Calculated properties

According to r2SCAN+D4, Bi₇Te₅ [P3̄m1] has a net spin moment of 0.0 μB per atom. At the HSE level, GaHoBa₂Se₅ [P1̄] (remark: 4f levels left out) shows a theoretical direct gap Eg^dir of 2.82 eV and a theoretical E_gap with SO coupling of 2.38 eV. At the the study of doping limits (r2SCAN+rVV10, against HSE06's band edges) level, BaCaSi [Pnma] shows an n-type Fermi-level limit below EC of -0.86 eV. According to r²SCAN, BaPtAl [P-6m2] has a net spin moment of 0.0 μB per atom. According to GGA-PBEsol, AgIrSm₂ [P2₁/m] has a shear modulus of 25 GPa and a Young's modulus of elasticity of 69 GPa. According to r²SCAN, Mn2Ir3Ge2 [Immm] has a net spin moment of 0.0 μB per atom. According to optB86b-vdW, Zn₂Pd₄Rh₄CsAs₄ [P4/mmm] has a mean atomic volume of 18 A^3/atom. According to r²SCAN, the (101̄1) surface of rosiaite-type SrSb₂O₆ has a surface energy per unit area of 1.0 J m-2. At the r2SCAN+rVV10 level, SeO₂ [I4/m] shows a B0 of 15 GPa. According to r2SCAN+rVV10, MgLi₂Cl₄ [Imma] has a net spin moment of 0.0 μB per atom. At the r²SCAN level, HfCo₂Ge [Fm3̄m] shows a shear modulus of 81 GPa and a Young's modulus of elasticity of 213 GPa. According to GGA-PBEsol, ZnRe₁₀Mo₃W₂Hf₈ [C2/m] has a formation energy of -0.3 eV per atom. At the r²SCAN level, the (1 1 0) surface of Os₂ZrSc [Fm3̄m] shows a surface energy per unit area of 2.5 J m-2. At the r²SCAN level, Pd₂La₂Ca [R3̄] shows a B0 of 49 GPa. At the HSE level, LaSiCN [Cmce] shows a net spin moment of 0.0 μB per atom. At the r2SCAN+rVV10 level, Cu₂BiSbS₄ [Cm] shows a shear modulus of 23 GPa and a Young's modulus of elasticity of 59 GPa. According to r²SCAN, BiAg₂O₄ [P2/m] has a B0 of 31 GPa. At the r²SCAN level, Dy3(SeO3)4F [P63mc] shows a formation energy of -2.2 eV per atom. At the DFT-LDA level, Ni₂GeAs [P6̄m2] shows a B0 of 171 GPa. According to r²SCAN, TiPbCa₂Si₂O₁₀ [P1̄] has a theoretical VBM–CBM gap of 2.8 eV. According to r2SCAN+rVV10, Al₄Sb₃As [Pmn2₁] has a shear modulus of 34 GPa and a Young's modulus of elasticity of 86 GPa. At the r²SCAN level, Ni₃Nd₃Sb₄ [I4̄3d] shows a mass per unit volume of 8.14 g/cm³, a formation energy ΔEcp relative to the most competing phases of 42 meV/atom and a DOS at EF of 0.71 per eV per atom. According to r²SCAN, the (0 1 0) surface of TcMo₁₆Zn₇O₅₆ [P1] has a surface energy per unit area of 0.2 J m-2. At the r²SCAN level, BeK₂SiS₄ [Fddd] shows a mean atomic volume of 24 A^3/atom. According to r²SCAN, Sc3Ru2GaGe2 [Cmcm] has a formation energy of -0.7 eV per atom. According to r2SCAN+U, V₂O₅ [P4/nmm] has a shear modulus of 29 GPa and a Young's modulus of elasticity of 73 GPa. According to r²SCAN, Y₄N₂Te₃ [C2/m] has a formation energy ΔEcp relative to the most competing phases of 46 meV/atom. According to r²SCAN, Zr₂RbS₃ [P3̄m1] has a formation energy of -1.7 eV per atom. According to r²SCAN, the (1 0 1) surface of RhZrSb [Pnma] has a surface energy per unit area of 1.4 J m-2. At the r²SCAN level, Si₄Te₅Se₃ [I4̄] shows a mass per unit volume of 2.22 g/cm³, a formation energy ΔEcp relative to the most competing phases of 32 meV/atom and a cohesive energy of 3.37 eV per atom. According to r2SCAN+rVV10, RuPtSbTe₃ [P2₁] has a mass per unit volume of 9.73 g/cm³, a formation energy ΔEcp relative to the most competing phases of 86 meV/atom, a cohesive energy of 4.21 eV per atom and a DOS at EF of 0.38 per eV per atom. At the r²SCAN level, the (101̄3) surface of Hf₂ScN₃ [P3̄m1] shows a surface energy per unit area of 2.0 J m-2.